First-principles data

At the EAM (force field) level, Ti3MoCo2Cu2 [P4mm] (remark: without LO-TO splitting) shows a highest zone-center phonon frequency of 301 cm⁻¹.